{"compound": "lithium cadmium telluride (Li6CdTe4)", "space_group": "No. 227", "method": "HSE06", "calculated bandgap [eV]": 0.00}